Simulation summary

The reaction O-SiH2(NHtBu)* + N2O → O-SiH(NHtBu)(OH)* + N2 (oxidant's insertion; following O-H* + SiH2(NHtBu)2 → O-SiH2(NHtBu)* + tBuNH2; the grafted Si is bonded to one O of the surface) on α-cristobalite SiO2(101) at a hydroxyl coverage of 4.9 nm⁻² (one OH per silanol Si) (computational cell spanning 1.63 nm^2) was studied in r2SCAN+rVV10, where its saddle-point distance R(Si···O) of the bond formed in the reaction equals 2.25 Å, its saddle-point distance R(H···O) of the bond formed in the reaction equals 1.52 Å, its saddle-point distance R(Si···H) of the bond broken in the reaction equals 1.55 Å, its saddle-point distance R(O···N) of the bond broken in the reaction equals 1.52 Å and its lower bound on the magnitude of the TS imaginary frequency equals 998 1/cm.
A knocked-on tellurium atom in antimony tritelluride (tetradymite, 6 × Sb coordination, 140-atom box at 0 K, r2SCAN+rVV10 equilibrium lattice, recoil about 3° off [11-20] and 45° off a bond, impact parameter 0.2 Å to the Te atom 4.3 Å downstream, one 22.6 eV trajectory) was studied in r2SCAN molecular dynamics, where its potential energy increase ΔU with respect to the ideal lattice after 882.11 fs equals 9.00 eV and its potential energy increase ΔU with respect to the ideal lattice after 1324.61 fs equals 7.99 eV.
Within r2SCAN molecular dynamics, the recoil ejection of Cl from the surface of amorphous HfO2 with 6.7 OH per nm², then modified (OH replaced by Cl: 5.0 per nm²) (kick along the outward normal to the Cl atom, which has 3 Cl-Hf bonds to the surface and lies 2.01 Å below the highest atom, 1.19 nm² cell at 0 K, one trajectory after a recoil of 7.69 eV) (remark: the fragment may still share charge with the slab where its flight was stopped; a learned potential made the glass) is found to have a kinetic energy of Cl along the surface normal at t = 75.82 fs of 2.16 eV, a kinetic energy of Cl along the surface normal at t = 90.82 fs of 1.91 eV and a kinetic energy of Cl along the surface normal at t = 105.82 fs of 1.78 eV.
The reaction Zn-O + NH3 → Zn-NH2 + H-O of one molecule with one Zn-O bond in amorphous InGaZnO4 (at one 1.95 Å bond picked for a low transition state and for a low product, with the attacked Zn bonded to 4 O, and the leaving O to 2 Zn, 1 Ga and 1 In at angles of 90°, 104° and 157° to the bond) was studied in PBE0-D3(BJ) on r2SCAN+rVV10 geometries (remark: barely checked against measurements; a learned potential made the glass; other bonds change too; probably about 0.2 eV too low, to judge by coupled cluster on molecules; the search is unsure in glasses with a metal; the attacked bond doesn't fully break; a higher saddle may lie on the way), where its energy of the transition state with respect to the separated reactants (free molecule and glass) equals 0.05 eV.
Within RPBE, an O vacancy near the interface of SiO2 on the polar faces of GaN (2.8 Å into the amorphous SiO2 from interface 2, the N face, (000-1), of GaN against SiO2, total charge 0, reaction: Si-Si + H2 → Si-H + H-Si) (remark: one path at one site in one model; not checked against measurements) is found to have a forward activation energy of 1.44 eV, a back-reaction barrier, E_b,rev of 2.28 eV and a ΔE = E_final − E_initial of -0.84 eV.
Within LAK on r2SCAN geometries, an O atom (bonded to 3 Ga; to 3 Ga and 1 Zn without the defect; 2.56 Å from the defect) at an O vacancy holding one H (charge -1; as H on metal; the missing O was bonded to 1 In, 1 Ga and 1 Zn; nearest metals Ga at 1.7 Å, In at 2.0 Å, Zn at 2.2 Å, Ga at 3.2 Å and Ga at 3.7 Å) in amorphous In-Ga-Zn oxide (In:Ga:Zn = 1:4:1) (remark: such values missed their lab check; a learned potential made the glass; metals trap two of the electrons, and in HSE06 such forms are almost never as stable as charge +1) is found to have a ¹⁷O quadrupolar coupling constant C_Q of 4.03 MHz.
the bimolecular gas-phase exchange SiH2F2 + AlH3 → SiH3F + AlH2F was studied in CCSD(T)//ωB97X-D3(BJ) (remark: not checked against measurements), where its activation enthalpy at 298 K relative to the separated reactants on the singlet surface equals -7.1 kJ mol⁻¹.
Within harmonic transition-state theory on RPBE//rev-vdW-DF2, the reaction MoF6* + Zn* → MoF5* + ZnF* on Mo(110) precovered with 14.3 Zn per nm² (1.12 nm² cell) (remark: the barrier may be too low, as DFT didn't follow the whole path; DFT didn't follow the whole path; may be too fast, as any rise to the separated fragments isn't counted) is found to have a log10 of the forward rate coefficient in s⁻¹ per surface site at 200 °C, for unit coverages of the reactants of 5.6, a log10 of the forward rate coefficient in s⁻¹ per surface site at 300 °C, for unit coverages of the reactants of 6.7 and a log10 of the forward rate coefficient in s⁻¹ per surface site at 400 °C, for unit coverages of the reactants of 7.4.
Within B3LYP-D4/C-PCM with no outer waters, the uncharged aqueous species [RuO3(C2H5NO2)(H2O)] (trigonal bipyramidal, triplet, ligand bound by 1 amine N, protonated at carboxyl O; ligand, in any protonation state: glycinate) is found to have a harmonic wavenumber of the highest-frequency mode of 3783 1/cm.
Within HSE06 on r2SCAN geometries, a Zn atom (bonded to 4 O at 1.91 to 2.16 Å) in amorphous InGaZnO_x (In/Ga/Zn molar ratio 2/1/3) (defect-free, melt-quenched sample 7) (remark: such values missed their lab check; a learned potential made the glass; the sign means little, as η is near 1) is found to have a ⁶⁷Zn NQCC (C_Q) of -14.3 MHz.
Within r2SCAN meta-GGA, Be on Si's site in TiSi2 in Cmcm (the lowest of the inequivalent sites) is found to have a Bader charge on Be of 0.95 e, an atomic magnetic moment of beryllium of 0 μB, a relaxation volume ΔV_rel of -3.5 Å³, a minimum Be-Si distance of 2.22 Å and a minimum Be-Ti distance of 2.60 Å.
A magnesium–magnesium defect pair (Mg_Si–Mg_Si) in 4H-silicon carbide in P63mc (h and k Si sites, moment 3 μB for q = -1 and 2 μB for q = -2, metastable structure for q = -2) was studied in r2SCAN meta-GGA (remark: the spin is unsure; the pair isn't bound at some charges; such values missed their lab check), where its emission linewidth at 0 K for electron capture by the -1 charge state equals 0.32 eV and its free-to-bound emission linewidth at 0 K (hole capture in charge state -2) equals 0.26 eV.
Within HSE06 hybrid DFT, Sr on Ga's site in beta-Ga2O3 in C2/m (charge +1, spin 1, on the Ga site with 6 O at a mean 2.00 Å, about Cs symmetry, nucleus: Sr with 7 O at 2.25 to 2.87 Å, part of the defect, 2.39 Å from the atom with the most spin) (remark: a lower, rearranged state exists) is found to have a f component of the site's PAW-sphere spin magnetisation of 0.003 electrons.
Within r2SCAN ΔSCF, the nearest metal to an H on metal at an O vacancy holding one H (charge +1) in amorphous InGaZnO_x (In/Ga/Zn molar ratio 5/1/3) (remark: not checked against measurements; a learned potential made the glass; some sites aren't minima in HSE06; some sites include a lasting rearrangement of the glass) is found to have a 1-standard-deviation spread of the In 3d XPS chemical shift over the 7 sites at which that atom is indium of 0.27 eV.
Within r2SCAN meta-GGA, a freestanding 1.9-nm-thick (10-10)-oriented thin film of Al3Pd2 in P-3m1 (16 atomic planes thick, aluminum outermost on each side) (remark: this method missed its lab check on elements' work functions) is found to have a Φ of 4.04 eV.
platinum in Fm-3m (tensile axis ∥ [100], all other σ_ij = 0) was studied in r2SCAN meta-GGA (remark: a lower, probably false magnetic state was set aside; past the first instability in r2SCAN), where its lowest phonon frequency at 7.5% tensile strain (small-supercell wavevectors, translational modes excluded, negative if imaginary) equals 1.45 THz, its lowest phonon frequency at 10% tensile strain (small-supercell wavevectors, translational modes excluded, negative if imaginary) equals 1.08 THz, its lowest phonon frequency at 15% tensile strain (small-supercell wavevectors, translational modes excluded, negative if imaginary) equals -1.83 THz and its lowest phonon frequency at 25% tensile strain (small-supercell wavevectors, translational modes excluded, negative if imaginary) equals -3.21 THz.
SiI3N(CH3)2(ads) → N(CH3)2(ads) + SiI3(ads) on ScSi(010) (Sc/Si termination, cell axes c < a < b) was studied in harmonic transition-state theory on r2SCAN+rVV10//rev-vdW-DF2 (remark: the same calculation in rev-vdW-DF2 missed its lab check on barriers; it probably has a faster way to split; only an estimate, as no saddle converged; a reactant or product has no intact minimum), where its log₁₀(k_−1/s⁻¹), reverse step, per site with θ = 1 for each reacting adsorbate, T = 300 °C equals -9.8.
atomic S on the N-terminated ε-TaN(10-11) surface (S areal density 1.2 nm⁻², minimum-energy site) was studied in rev-vdW-DF2, where its maximum atomic displacement d_max in the host equals 0.11 Å and its elastic energy of the host crystal equals 0.19 eV.
a single Al atom adsorbed on Cu(100) at a biaxial strain of −1.5% was studied in r2SCAN+rVV10, where its closest Cu separation at the energetically most favourable adsorption site equals 2.41 Å, its z_ad − z_top(clean) at the lowest-energy site equals 1.65 Å, its atoms-in-molecules (AIM) charge at the lowest-energy site equals 0.99 e and its magnitude of the Hirshfeld atomic spin population N↑ − N↓ of the adatom at the minimum-energy site equals 0.00 μB.
Titanium in an interstitial position in stibnite antimony(III) sulfide was studied in r2SCAN+rVV10 with HSE06 band edges (remark: a lower state may be missing), where its ZPL position for hole capture by a center of charge +3 equals 0.99 eV, its relaxation energy for hole capture in charge state +3 equals 0.39 eV, its mean energy of the phonons coupled to hole capture by a centre of charge +3 equals 30 meV, its Huang–Rhys factor S (lower bound, hole capture, q = +3) equals 13.1, its classical barrier height E_b for nonradiative h⁺ capture at q = +3 equals 0.23 eV and its free-to-bound emission linewidth at 300 K (hole capture in charge state +3) equals 0.35 eV.
Within r2SCAN meta-GGA, an O atom (bonded to 4 In at 2.12 to 2.25 Å) in amorphous In-Ga-O with In:Ga = 2:1 (defect-free, melt-quenched sample 4) (remark: such values missed their lab check; a learned potential made the glass; the sign means little, as η is near 1) is found to have a ¹⁷O quadrupolar coupling constant C_Q of -2.54 MHz and an electric field gradient asymmetry parameter of 0.91.
the reaction CHCHCH* → C2H2* + CH* on Co(0001) was studied in harmonic transition-state theory on r2SCAN+rVV10//rev-vdW-DF2 (remark: the same calculation in rev-vdW-DF2 missed its lab check on barriers; the saddle has no imaginary mode on a rigid slab; DFT didn't follow the whole path), where its log₁₀ of the forward rate constant k_f (s⁻¹) at 200 °C equals 3.7, its log₁₀ of the forward rate constant k_f (s⁻¹) at 300 °C equals 5.4, its log₁₀ of the forward rate constant k_f (s⁻¹) at 400 °C equals 6.5 and its log₁₀(k_−1/s⁻¹), reverse step, per site with θ = 1 for each reacting adsorbate, T = 300 °C equals 4.2.
An S atom (in F3S; bonded to 3 F, and to O of the surface) of reacted SF4 (split into F3S (on O) and F (on Al)) on bare (0001) surface of α-Al2O3 (θ = 0.73 nm⁻²) was studied in r2SCAN ΔSCF on r2SCAN+rVV10 geometries (remark: not checked against measurements; other products may be lower), where its initial-state component of the S 2p3/2 binding energy shift with respect to S coordinated by 4 F atoms in gaseous SF4 equals -0.43 eV.
Within rev-vdW-DF2, CO adsorbed on Rh(211) precovered with 5.6 C per nm² (1.07 nm² cell) (remark: the surface itself rearranges; the layer has a lower arrangement that the search missed) is found to have a Bader charge on the adsorbate (net) of -0.24 e, a change in surface work function after adsorption of 0.38 eV and a highest unscaled harmonic adsorbate frequency ω_max of 1854 1/cm.